First-principles data

1. Cu2CdSiTe4 in Ama2: HSE06 hybrid DFT calculated electronic band gap 1.24 eV
2. Ba3Ga2Ge2 in Immm, +2.4% biaxial strain in the (001) plane: DFT (PBEsol) average volume per atom 31.3 Å3/atom
3. Rh4PdSi2 in R-3m: r2SCAN meta-GGA D_calc 9.641 g/cm³, mean NN distance 2.439 Å, unit-cell parameter a 4.027 Å, c lattice constant 21.12 Å, average distance from the Pd site to its 8 nearest neighbors 2.643 Å
4. SnCdSSe in P2/m, -0.8% biaxial strain in the (001) plane: DFT (PBEsol) 589 nm reflectivity 41.59 %, refractive index at 589 nm 3.700, refractive index at 193 nm 0.997, imaginary refractive index (193 nm) 1.886
5. HfTaC2 in R-3m: WC calculated electronic band gap 0.00 eV
6. C6H6Ga2F2O4 in P-1: r²SCAN+D3(BJ) (remark: doubtful) directionally averaged hole effective mass (harmonic mean) 1.895 m_e
7. CrHfF6 in I4/mmm, spins alternating (110) planes: HSEsol net magnetization 0.00 μB/atom
8. Li2MoF6 in P312, -0.5% biaxial strain in the (0001) plane: DFT (PBEsol) density of states within about 0.2 eV of the Fermi energy 0.860 states/eV per atom, spin polarization near the Fermi level 100 %, highest spin moment of any atom 1.678 μ_B, energy relative to the unstrained structure 0.366 meV atom⁻¹, direction-averaged in-plane stress σip (positive for tension) -0.456 GPa
9. MoCo2Al3 in P4/mmm: SCAN calculated electronic band gap 0.00 eV
10. GeO2 in P6_322: DFT (PBEsol) D_calc 3.292 g/cm³, mean NN distance 1.736 Å, unit-cell parameter a 5.143 Å, c lattice constant 9.215 Å, average distance from the Ge site to its 4 nearest neighbors 1.743 Å; vs observed: GeO2 (phase not stated): density 4.3 g/cm³
11. CoNi4 in R-3m, +1.2% uniaxial strain along [0001]: DFT (PBEsol) unit-cell parameter a 2.440 Å, c lattice constant 30.39 Å, D_calc 9.341 g/cm³, mean NN distance 2.440 Å, d_min(Co–first shell) 2.440 Å, longest Co bond length in the first coordination shell 2.455 Å
12. KLiMnO2 in C2/m, spins alternating (010) planes: HSE06 hybrid DFT net magnetization 0.00 μB/atom